Compound & Symmetry & System & Theory & CQ(¹⁴N) [MHz] & Voronoi spin population of the atom [electrons] \\
\hline
β-Si3N4 & P63/m & Ti on Si's site next to interstitial H, charge -2, spin 1/2, about Cs symmetry, nucleus: N with 2 Si at 1.67 Å and 1 Ti at 1.93 Å, 1.93 Å from the atom with the most spin & r2SCAN on HSE06 geometries & 1.49 & -0.003 \\